At the PET-OMAD-S (machine-learned potential) level, zinc blende BP (biaxially strained by +1.5% in the (110) plane) shows a strain energy Es of 6.279 meV/atom and a ⟨σ∥⟩ (tension positive) of 5.675 GPa.